First-principles data

According to DFT (LDA), bismuth antimonide (R3m, rhombohedral) (uniaxially strained by +3% along [0001]) has a mean transverse normal strain of -0.742 %.
According to PET-OMat-S+D3(BJ) (machine-learned potential), Sb4Se3Te3 (P-1, triclinic) (biaxial ε∥ = -1%, (001) plane) has an average volume per atom of 28.8 Å³/atom.
At the LDA (VWN) level, CsCl-type MgPd (Pm-3m, cubic) (remark: doubtful) shows an average electron speed at the Fermi level of 6.260 10⁵ m/s.
According to MACE-MPA-0+D3(BJ) (machine-learned potential), SnBeS2 (Cm, monoclinic) has an E_f of -0.61 eV/atom.